r2SCAN run on Cs₂Mg₂(SO₄)₃ (P2₁3) finished: theoretical density = 3.83 g/cm^3, formation energy with respect to competing phases = -18 meV atom⁻¹, cohesive energy per atom = 4.60 eV atom⁻¹
r2SCAN+D4 run on Y₂Ge₃Cl₁₂ (P3̄) finished: theoretical density = 2.89 g/cm^3, formation energy with respect to competing phases = 83 meV atom⁻¹
r2SCAN+rVV10 run on Pd₂Pt₇Sb₂Te₆ (Cm) finished: net spin moment = 0.00 μ_B/atom
r2SCAN run on Ca₂Ir₃Si (R3̄m), (0001) slab finished: electron work function = 2.54 eV